First-principles data

1. a-InZnO (In:Zn = 1:3), O atom (bonded to 1 In and 3 Zn; 3.06 Å from the defect) at an O vacancy holding one H (charge +1; as H on metal; the missing O was bonded to 2 In and 2 Zn; nearest metals Zn at 1.8 Å, Zn at 2.3 Å, In at 2.5 Å, In at 2.6 Å and Zn at 2.8 Å): LAK on r2SCAN geometries (remark: such values missed their lab check; a learned potential made the glass; the sign means little, as η is near 1) quadrupole coupling C_Q of ¹⁷O 2.03 MHz
2. amorphous phase of In-Ga-Zn-O with 1:3:2 cation stoichiometry, O atom (neighbours Ga at 1.88 Å (which has 4 O), Ga at 1.91 Å (4 O), Ga at 2.10 Å (5 O), Zn at 2.13 Å (5 O)), defect-free, melt-quenched sample 4, broadened by 1 eV, energy scale aligned to the experimental peak of ZnO: LAK with a full core hole on r2SCAN geometries (remark: such values missed their lab check; a learned potential made the glass) onset of the O K-edge absorption (where the cross-section reaches 0.25 Mb) 532.92 eV, centroid of the O K-edge absorption (over 528 to 548 eV) 538.73 eV, peak energy of the O K-edge absorption (1st of 2 peaks) 535.1 eV, peak energy of the O K-edge absorption (2nd of 2 peaks) 538.7 eV
3. Si, germanium-zinc pair (GeSi–ZnSi), net charge -1, electron spin 1/2, roughly Cs local symmetry: hybrid DFT (HSE06) (remark: sensitive to the k-mesh) net spin on all the Ge atoms 0.32 electrons, net spin on all the Si atoms 0.56 electrons, net spin on all the Zn atoms 0.12 electrons
4. AlN, carbon incorporated on the aluminum sublattice (CAl), uncharged, unpaired electrons: 1, C shifted off its ideal site, 1E20 defects per cm³: r2SCAN + T-matrix and Boltzmann transport (remark: this method missed its lab check; leaves out scattering by the defect's spin or reorientation) mean phonon-defect scattering rate from the force-constant change alone (2 THz) 0.28 ns⁻¹, mean phonon-defect scattering rate from the force-constant change alone (3 THz) 1.8 ns⁻¹, mean phonon-defect scattering rate from the force-constant change alone (4 THz) 74 ns⁻¹, mean phonon-defect scattering rate from the force-constant change alone (6 THz) 49 ns⁻¹, mean phonon-defect scattering rate from the force-constant change alone (8 THz) 94 ns⁻¹, mean phonon-defect scattering rate from the force-constant change alone (12 THz) 93 ns⁻¹
5. isolated neutral Zn–Mo diatomic system, lowest potential curve found, separated-atom asymptote set to zero: scalar-relativistic LDA (remark: not checked against measurements) interaction energy (0.7 Å apart) 576.4 eV, interaction energy (0.8 Å apart) 336.3 eV, interaction energy (0.9 Å apart) 206.3 eV, interaction energy (1 Å apart) 130.4 eV, interaction energy (1.1 Å apart) 83.54 eV, interaction energy (1.2 Å apart) 53.76 eV
6. clean W(110), reaction HfCp(NMe2)3 → C11H22HfN3* + H* (by C-H scission; HfCp(NMe2)3 = (cyclopentadienyl)tris(dimethylamido)hafnium) at a full inhibitor layer of butanal (bound by butanal → C4H7O* + ½ H2; 4.0 per nm²), less one molecule per cell,, 1.48 nm² periodic slab model: rev-vdW-DF2//r2SCAN+rVV10 (remark: not checked against measurements; other bonds change too) reaction energy (from the separated reactants to the adsorbed products) -1.68 eV
7. amorphous Al2O3 with 7.2 OH/nm², reaction O-H* + MoO2Cl2 → O-MoO2Cl* + HCl at a full inhibitor layer of HCOOH (bound by HCOOH + OH* → CHO2* + H2O; 4.5 per nm²), 1.11 nm² periodic slab model: optB88-vdW//r2SCAN+rVV10 (remark: not checked against measurements; an unconfirmed saddle; one patch of a glass that a learned potential made; the slab has a lower form) transition-state energy (relative to the separated reactants) 0.75 eV, activation barrier (from the adsorbed state) 1.82 eV
8. near-interface trivalent silicon (two Si back bonds, one O back bond), HfO2 on Si(001), 0.6 Å into the Si from interface 2, the lower (001) face of Si against HfO2, total charge 0, reaction: Si• + H2 → Si-H + H: r2SCAN+rVV10 (remark: one path at one site in one model; the released atom ends up bonded, not free; the same calculation in HSE06 missed its lab check) forward barrier 0.68 eV, reverse barrier 0.69 eV, reaction energy (final less initial state) -0.01 eV
9. gas-phase dissociation ZnMe2(OMe2)⁺ → ZnMe2⁺ + Me2O: ωB97M-V//ωB97X-D3(BJ) (remark: not checked against measurements) dissociation energy at 0 K 1.32 eV
10. hydrogenated amorphous silicon carbonitride (a-SiCN:H, 39 at.% H, Si36N22C28H54 cell), reaction Si-H + HBr → Si-Br + H2 of one molecule with one Si-H bond, one site selected for low TS energy, d(Si–H) = 1.5 Å, attacked Si with 1 H, 1 N and 2 C neighbors, leaving H with 1 Si: r2SCAN+rVV10 (remark: this method missed its lab check on reaction energies; the glass is a bond-switching model) free energy of reaction (each gas at 1 bar, with the by-product removed to the gas, 25 °C) -1.04 eV, free energy of reaction (each gas at 1 bar, with the by-product removed to the gas, 400 °C) -0.95 eV, free energy of reaction (each gas at 1 bar, with the by-product removed to the gas, 900 °C) -0.86 eV
11. amorphous InGaZnO4 (cooled at 3 K/ps), O atom (bonded to 2 In and 1 Zn at 1.91 to 2.09 Å), defect-free, quenched sample 7: LAK on r2SCAN geometries (remark: such values missed their lab check; a learned potential made the glass) quadrupole coupling C_Q of ¹⁷O 4.94 MHz
12. amorphous In-Ga-Zn oxide (In:Ga:Zn = 4:2:3), O atom (bonded to 3 In and 1 Zn at 2.12 to 2.26 Å), defect-free, quenched sample 4: DFT (r2SCAN) (remark: such values missed their lab check; a learned potential made the glass) quadrupole coupling C_Q of ¹⁷O -3.55 MHz, field-gradient asymmetry η 0.36
13. amorphous phase of In-Ga-Zn-O with 4:1:1 cation stoichiometry, Zn atom (with a share of the trapped electrons; neighbours O at 1.94, 1.98 and 2.02 Å; nearest metal In at 2.80 Å; 2.51 Å from the defect) at interstitial H (charge -1; as a hydroxyl; nearest metals In at 2.3 Å, Zn at 2.4 Å, In at 2.5 Å, Zn at 2.5 Å and In at 2.7 Å): LAK ΔSCF on r2SCAN geometries (remark: not checked against measurements; a learned potential made the glass; it may ionize in a larger cell; metals trap two of the electrons, and in HSE06 such forms are almost never as stable as charge +1; without the cell's charged background, about 0.2 eV higher per unit of positive charge) core-level Zn 2p binding-energy shift (relative to its element's mean in the defect-free film) -0.51 eV
14. Si2N2O in non-crystalline form, reaction Si-N + H2O → Si-OH + H-N of one molecule with one Si-N bond, for one 1.79 Å Si–N bond chosen for its low-energy transition state, attacked Si coordinated by 4 N, leaving N by 3 Si, Si–N–Si angles 93° and 156° to that bond: transition-state theory on r2SCAN+rVV10 (remark: not checked against measurements; a learned potential made the glass; no tunnelling or back reaction) log10 of the prefactor in s⁻¹ (including the zero-point term, 900 °C) 12.7
15. methyl-terminated OSG (SiCOH) with Me/Si ≈ 0.33 (Si30C10O55H30 cell), one CO molecule, energetically preferred site in one glass model, centered 3.03 Å from the nearest atom of the unperturbed network, closest approach C–H at 2.91 Å: r2SCAN on r2SCAN+rVV10 geometries (remark: not checked against measurements; the glass is a bond-switching model) solution energy (from the free gas, negative if bound) -0.07 eV
16. *MoO2Br2 → *MoOBr2 + *O on Mo(110) predosed with hydrogen to 10.7 atoms nm⁻², periodic surface cell of 1.12 square nanometres: rev-vdW-DF2 (remark: the layer rearranges into a higher form than its reference, and a lower one may exist) Mo-O distance in the transition state (breaking bond) 2.83 Å, magnitude of the transition state's imaginary frequency (rigid slab) 44 cm-1, net Bader charge on the adsorbate in the transition state -1.88 e, zero-point correction to the forward barrier -0.02 eV
17. otherwise H-covered Ge(110), reaction Br* + H* → HBr(g) (recombinative desorption) at two bonded surface atoms (Ge-Br and Sn-H), 1.36 nm² cell: RPBE//r2SCAN+rVV10 (remark: r2SCAN+rVV10 missed its lab check on barriers) activation barrier 1.41 eV, reverse barrier (from the adsorbed products) 0.27 eV, overall barrier (largest rise from any state to a later one, desorption included) 1.41 eV
18. decomposition of adsorbed CH2CO to adsorbed CH2 and adsorbed CO on the Ir(111) surface: optB88-vdW//rev-vdW-DF2 (remark: not checked against measurements) reaction energy (each species adsorbed separately) -0.85 eV
19. hydrogenated amorphous silicon nitride (a-SiN:H, 20 at.% H, Si44N62H26 supercell), reaction Si-N + H2 → Si-H + H-N of one molecule with one Si-N bond, for one 1.75 Å Si–N bond chosen for its low-energy transition state, attacked Si coordinated by 4 N, leaving N by 3 Si, Si–N–Si angles 116° and 133° to that bond: r2SCAN+rVV10 (remark: not checked against measurements; the glass is a bond-switching model) energy of the molecule beside the bond before it reacts (relative to the free gas and the empty glass) 0.05 eV
20. S substituting for Ni at the Σ9 (221)[1-10] symmetric tilt grain boundary in CsCl-type NiAl, solute coverage of one atom per 0.74 nm²: RPBE (remark: not checked against measurements; the cut leaves faces that lie above the crystal's plain ones) Rice-Wang change in the work of separation per solute atom (negative if embrittling) (solute left where the cleavage finds it) -2.94 eV
21. the gas-phase dissociation GaH2Br⁻ → GaH2⁻ + Br: ωB97M-V//ωB97X-D3(BJ) (remark: not checked against measurements) dissociation energy at 0 K 3.50 eV
22. clean monoclinic WO3(001), ordered monolayer of the amine C4H11N (R-NH2 → RNH2*, R = butyl), packing density 3.69 molecules/nm², 2 per supercell: BEEF-vdW on rev-vdW-DF2 geometries (remark: this kind of calculation missed its lab check; such changes were mostly too negative) change in work function on coating (the step in the vacuum level, with no band bending) -2.10 eV
23. isolated Ga atom on free-standing monolayer 1H-MoS2 containing a tilt grain boundary of misorientation angle 21.8° made of 5- and 7-membered rings with Mo-Mo homoelemental bonds, adsorption minimum, periodically repeated 120-atom sheet: r2SCAN+rVV10 (remark: the cell has a second, opposite boundary; the spin state depends on the k-mesh) highest filled level relative to the vacuum (on the atom's side) -5.47 eV, lowest empty level relative to the vacuum (on the atom's side) -5.37 eV
24. amorphous Ta2O5 with 4.7 OH/nm², reaction Ru(EtCp)(NC4H4) → RuC11H13N(H)* (in which the surface's O-H bond parts, with what it took from the surface in brackets; Ru(EtCp)(NC4H4) = (ethylcyclopentadienyl)(pyrrolyl)ruthenium), 1.27 nm² slab cell, gas phase at 10 Pa: transition-state theory on optB88-vdW//r2SCAN+rVV10 (remark: r2SCAN+rVV10 missed its lab check on sticking probabilities; no saddle was found; one patch of a glass that a learned potential made; the path is probably at a poor site; the slab has a lower form) log10 of the forward rate per site in s⁻¹, ignoring the reverse reaction (250 °C) 4.2